With r²SCAN, we obtain for Ti7C2N5 [C2/m] (at 8 GPa) a density of states within about 0.4 eV of the Fermi energy of 0.355 states/eV per atom.
With HSE06, we obtain for CaK2Se2 [P-3m1] (-0.8% biaxial strain in the (10-10) plane) a volume per atom of 31.6 Å3/atom.